Calculated properties

substitutional W on the Ga site plus added H near the a-SiO₂/a-InGaZnO₄ heterointerface (interface model 2), 1.8 Å from interface 1 on the amorphous InGaZnO₄ side by r2SCAN (remark: one site in one model; shallow levels aren't counted; the passivant doesn't stay bonded at the defect; includes a wider rearrangement of the stack) => stable charge state q for any EF in the a-InGaZnO₄ gap 4 e
4H-CSi, Zn_Si center, 4H structure, h site of the Si sublattice, defect charge -1, 1 unpaired e⁻, 1 × 10^20 defects per cm³, scattering by free carriers omitted, mean over directions by PBEsol (partly with r2SCAN force constants) + T-matrix and Boltzmann transport (remark: the same calculation in r2SCAN missed its lab check on dopants that give free carriers; the defect's scattering is probably a little low; leaves out scattering by the defect's spin or reorientation; rough, as its electronic state depends on the k-points; sensitive to a small gap between the defect's levels) => κL at 200 K 279 W m-1 K-1, κL at 400 K 123 W m-1 K-1, κL at 600 K 84.9 W m-1 K-1
Si₃Ti₅ in P6₃/mcm, magnesium diffusing by the vacancy mechanism, Ti-substitutional, in a pair with V_Ti, rich limits at Δμi = 0 or zero vacancy formation energy, whichever is reached first, without other compounds by RPBE on r2SCAN geometries (remark: the same calculation in r2SCAN missed its lab check; a structure wasn't relaxed in its final electronic state; diffusion in real samples may be far faster) => diffusion activation energy at the equilibrium vacancy concentration under Ti-rich conditions 5.14 eV, diffusion activation energy at the equilibrium vacancy concentration under Si-rich conditions 3.94 eV
C in Fd3̄m, (Hᵢ–Cᵢ) defect complex, spin-polarized, total moment 1 μB at charge state 0 and 0 μB at charge state -1 by DD-r2SCAN => (-/0) acceptor level above the valence band 4.48 eV, (-/0) acceptor level below the conduction band 1.10 eV
polar orthorhombic ZrO₂ (space group Pca2_1) with 6.25% of the cations replaced by Sr and 12.5% by Ta, zero external stress, single Zr₂₆Ta₄Sr₂O₆₄ SQS cell, concerted ferroelectric switching by O migration across the cation layers via Pbcm by PBEsol (remark: not checked against measurements) => switching barrier Eb 135.6 meV per formula unit, total energy change on polarization reversal with the dopant configuration frozen 1.6 meV per formula unit, spontaneous polarization Ps (half the switched charge along c) 72.4 μC cm⁻²
a Si vacancy near the interface of HfO2/SiO2 on Si(110), 4.4 Å into the Si from interface 4, the lower (110) face of Si against SiO2, at a site bonded to 4 Si by HSE06 (remark: one site in one model) => net spin moment, q = +1 1 μB, shortest Si···Si separation across the vacancy, charge state +1 2.83 Å, maximum Hirshfeld spin moment on a single atom (Si), charge state +1 0.56 μB
molecular N₂ interstitial defect in amorphous GaZnO (Ga/Zn = 1/1), Fermi level at the bottom of the conduction band, with N₂ gas as the reference state by HSE06 (relaxed in HSE06) (remark: a learned potential made the glass; not checked against measurements; without dispersion) => standard deviation of the formation energy across sites adjacent to voids in charge state 0 0.30 eV
CMo in P6̄m2, gold diffusing by the vacancy mechanism, occupying the Mo lattice site, associated with a missing Mo atom by r2SCAN => Bader charge on Au in the most stable configuration 0.12 e, μ(Au) in the lowest-energy state 0 μB, relaxation volume in the lowest-energy state 1.5 Å3, closest Au-C contact in the lowest-energy structure 2.18 Å
the first transition state in the aqueous oxidation of the Si-H bond of SiH(SiH3)F-H (a cluster model of silicon) by peracetic acid, 3 further explicit waters, etchant at 1 mol/L, multistep oxidation; at this point: Si-O forms and H transfer by B3LYP-D4/C-PCM => r(Si–H_leaving) 1.482 Å, magnitude of the imaginary frequency ν‡ 174 cm^-1, forming Si–O bond distance 2.052 Å, angle between the incoming and leaving groups at the reaction center 84 °
indium zinc oxide (amorphous, 2 In per 1 Zn), O atom (of a hydroxyl; neighbours Zn at 2.12 Å (which has 4 O), In at 2.13 Å (5 O), In at 2.25 Å (6 O); H at 1.023 Å; 1.02 Å from the defect) at interstitial H (charge +1; as a hydroxyl; nearest metals In at 2.6 Å, In at 2.7 Å, In at 2.7 Å, Zn at 2.8 Å and In at 2.9 Å) by r2SCAN with a full core hole (remark: such values missed their lab check; a learned potential made the glass; includes a lasting rearrangement of the glass) => O K-edge XAS onset shift vs. the same atom in the defect-free structure 1.37 eV, O K-edge XANES centroid shift (same atom, with defect minus without) 1.14 eV
Mo(110) bearing 0.5 ML O at threefold hollow sites in a (2×1) arrangement, band of the rock of NH2 bonded to two Mo (mixed with the twist of NH2 bonded to two Mo; the higher in wavenumber of 2 such; one mode per cell) at the reacting site after the step NH3 → NH2* + H* (NH3 dissociates at a bond to H), cell covering 1.1 square nanometres by rev-vdW-DF2 (remark: such values missed their lab check in r2SCAN+rVV10; the product may have lower forms) => harm. freq. 711 cm^-1
bare a-HfO₂ surface, surface O atom (bonded to H and 2 Hf; donating an H bond to S; 0.4 Å below the adsorbate-free surface's top heavy atom) beside reacted H2S (split into SH (on Hf) and H (on O)), at a coverage of 0.84/nm² by HSE06 ΔSCF on r2SCAN+rVV10 geometries (remark: its lab check passed, but had no case like this; one small patch, and a learned potential made the glass; other products may be lower) => O 1s binding energy (referenced to the vacuum level of the adsorbate-free surface, calibrated to one measured line) 536.97 eV, EB(O 1s) − EB(substrate O 1s) 1.35 eV
AlN, (V_Al–Mg_Al) defect complex, -1 charge state, S = 3/2, symmetry close to Cs by PBEsol on HSE06 geometries => total spin-up minus spin-down population of the Al atoms 0.07 electrons, total spin-up minus spin-down population of the Mg atoms 0.01 electrons, total spin-up minus spin-down population of the N atoms 2.93 electrons
indium gallium oxide (amorphous, 1 In per 1 Ga), Ga atom (bonded to 4 O; 3.07 Å from the defect) at an O vacancy (charge +2; the missing O was bonded to 2 In and 1 Ga; nearest metals In at 1.9 Å, In at 2.3 Å, Ga at 2.6 Å, Ga at 3.1 Å and In at 3.2 Å) by r2SCAN (remark: not checked against measurements; a learned potential made the glass; without the cell's charged background, about 0.2 eV higher per unit of positive charge; with the core hole its sign may differ) => initial-state gallium 1s core-electron binding energy minus its mean value in the film without defects -0.08 eV, initial-state Ga 1s core-level binding energy shift relative to the same atom in the defect-free structure 0.02 eV
diffusion of the pair of substitutional Cl and a vacancy on N sites along the Σ7 (21-30) twin boundary in WC-type TaN by PBEsol (remark: not checked against measurements) => migration barrier along [0001] 3.71 eV, migration barrier along [45̄10] 6.09 eV
fluorine interstitial (F_i) in a-In-Ga-Zn-O with In:Ga:Zn = 1:4:1, site where it relaxes to a fluoride ion in the -1 charge state, F coordinated to Ga (1.90 Å) and In (2.19 Å), Fermi level at the CBM, relative to ½F₂ by HSE06 (relaxed in HSE06) (remark: a learned potential made the glass; not checked against measurements; one site in one model; includes a lasting rearrangement of the glass) => formation energy in charge state -1 -3.84 eV